Calculated properties

Al2RhZr6 in P-62m, neutral H_i, 27-atom simulation cell by HSE06 hybrid DFT => density of states N(E) averaged over approximately EF ± 0.4 eV 0.730 states/eV per atom
YRhAu2 in I4/mmm, neutral Y-on-Au antisite, 36-atom cell by r2SCAN meta-GGA => density of states N(E) averaged over approximately EF ± 0.4 eV 0.330 states/eV per atom
Ag2CuY3 in P4/mmm by HSE06 hybrid DFT (remark: doubtful) => density of states N(E) averaged over approximately EF ± 0.4 eV 0.576 states/eV per atom
LaAuAs in P3m1, neutral C interstitial, 27-atom cell by r2SCAN+SOC => density of states N(E) averaged over approximately EF ± 0.4 eV 0.399 states/eV per atom
D03-ordered CoFe3 by GAM => density of states N(E) averaged over approximately EF ± 0.4 eV 0.528 states/eV per atom, spin polarization around the Fermi energy -46.68 %, maximum local spin moment 2.727 μB, MAE (positive for easy axis) 0.000 meV/atom, uniaxial magnetocrystalline anisotropy constant Ku (positive for easy axis) 0.000 MJ/m³, orbital magnetic moment of the most magnetic element 0.053 μB
La2Ni3P4 in P-4m2 by mBEEF => density of states N(E) averaged over approximately EF ± 0.4 eV 0.388 states/eV per atom
Bi2AgPt in P-3m1, Mg_Bi, on 1 of 18 sublattice sites by r2SCAN+SOC => density of states N(E) averaged over approximately EF ± 0.4 eV 0.365 states/eV per atom
ZnCo2Y in R3m, neutral Vac_Zn, 32-atom simulation cell by r2SCAN meta-GGA => density of states N(E) averaged over approximately EF ± 0.4 eV 0.496 states/eV per atom, spin polarization around the Fermi energy 1.46 %, net spin magnetic moment per cell 22.38 μB, maximum local spin moment 1.786 μB
Heusler TiCo2Al in Fm-3m, Pb substituting for Al, 1 in 8 by r2SCAN+rVV10 => density of states N(E) averaged over approximately EF ± 0.4 eV 0.334 states/eV per atom, spin polarization around the Fermi energy 80.14 %, net spin magnetic moment per cell 9.002 μB, maximum local spin moment 0.995 μB
Pd4NiAlP in P4/mmm by r2SCAN+rVV10 => density of states N(E) averaged over approximately EF ± 0.4 eV 0.237 states/eV per atom
Cr2YbSi2 in I4/mmm, Ca_Yb, on 1 of 5 sublattice sites by r2SCAN meta-GGA (remark: doubtful: it relaxed to a cell whose proportions differ from the given one's by over 8%; 4f moments left out) => density of states N(E) averaged over approximately EF ± 0.4 eV 0.439 states/eV per atom, spin polarization around the Fermi energy -3.30 %, net spin magnetic moment per cell 30.7 μB, maximum local spin moment 3.204 μB
delta-Al3Pd2, Ni_Al (11-fold site), on 1 of 27 sublattice sites by DFT (PBEsol) => density of states N(E) averaged over approximately EF ± 0.4 eV 0.295 states/eV per atom
Nb5Te4 in I4/m, Ta_Nb (12-fold site), on 1 of 15 sublattice sites by optB88-vdW => density of states N(E) averaged over approximately EF ± 0.4 eV 0.658 states/eV per atom
CoIrV in P63/mmc, Pt_Co, on 1 of 12 sublattice sites by r2SCAN+SOC => density of states N(E) averaged over approximately EF ± 0.4 eV 0.717 states/eV per atom
alpha-Ta2C in P-3m1, Ru_Ta, on 1 of 18 sublattice sites by r2SCAN meta-GGA => density of states N(E) averaged over approximately EF ± 0.4 eV 0.317 states/eV per atom
PtCuAl2 in Fm-3m, neutral Pt vacancy, 32-atom cell by WC => density of states N(E) averaged over approximately EF ± 0.4 eV 0.238 states/eV per atom
NbVO4 in I-4m2 by DFT (PBEsol) => density of states N(E) averaged over approximately EF ± 0.4 eV 0.538 states/eV per atom, spin polarization around the Fermi energy 87.42 %, maximum local spin moment 1.439 μB
W3Mo2GeSi9 in Fmm2 by HSE06 hybrid DFT => density of states N(E) averaged over approximately EF ± 0.4 eV 0.067 states/eV per atom
Mo2V2S5Te3 in P3m1, neutral Mo vacancy (next to 6 S), 36-atom cell by r2SCAN+rVV10 => density of states N(E) averaged over approximately EF ± 0.4 eV 0.384 states/eV per atom, spin polarization around the Fermi energy 0.30 %, net spin magnetic moment per cell 6.096 μB, maximum local spin moment 1.145 μB
V2Te3, Bi_Te (site 1 of 3) in a sheet, 8.33% Bi doping by r2SCAN meta-GGA => density of states N(E) averaged over approximately EF ± 0.4 eV 0.499 states/eV per atom
Al5In in P4/mmm, neutral In_Al (site 2 of 3), 54-atom simulation cell by r2SCAN+D3(BJ)-ATM (remark: doubtful) => density of states N(E) averaged over approximately EF ± 0.4 eV 0.362 states/eV per atom
Ir2Si in Pnma by MS-B86bl => density of states N(E) averaged over approximately EF ± 0.4 eV 0.469 states/eV per atom
ZnAu7 in Fm-3m by MS-B86bl => density of states N(E) averaged over approximately EF ± 0.4 eV 0.311 states/eV per atom
PdTi4 in I4/mmm, Ta_Ti (next to 1 Pd and 13 Ti), on 1 of 20 sublattice sites by HSE06 hybrid DFT => density of states N(E) averaged over approximately EF ± 0.4 eV 0.724 states/eV per atom
Zr4S2Se5Te in P3m1, O_S (site 1 of 2), on 1 of 6 sublattice sites by r2SCAN meta-GGA (remark: doubtful) => density of states N(E) averaged over approximately EF ± 0.4 eV 0.167 states/eV per atom
MgCu2O3 in Pmmn, Na substituting for Cu, 12.5% Na by LDA+U => density of states N(E) averaged over approximately EF ± 0.4 eV 0.337 states/eV per atom
LaPt5Sb in P-1, neutral Sb-on-Pt antisite (site 1 of 5), 42-atom cell by DFT (PBEsol) => density of states N(E) averaged over approximately EF ± 0.4 eV 0.450 states/eV per atom
NbTi2ScC4 in Imma by r2SCAN+rVV10 => density of states N(E) averaged over approximately EF ± 0.4 eV 0.157 states/eV per atom
BaSr3Pd in Pm-3m, Ag substituting for Pd, 25% Ag by AM05 => density of states N(E) averaged over approximately EF ± 0.4 eV 0.901 states/eV per atom
Ti3Rh in Cmcm by HSE06 hybrid DFT => density of states N(E) averaged over approximately EF ± 0.4 eV 0.525 states/eV per atom
MgIr3 in I4/mmm, neutral Ir vacancy (site 1 of 2), 32-atom cell by r2SCAN meta-GGA => density of states N(E) averaged over approximately EF ± 0.4 eV 0.731 states/eV per atom
Ga2Ti6C in P-62m, Nb_Ti (14-fold site), on 1 of 18 sublattice sites by DFT (PBEsol) => density of states N(E) averaged over approximately EF ± 0.4 eV 0.893 states/eV per atom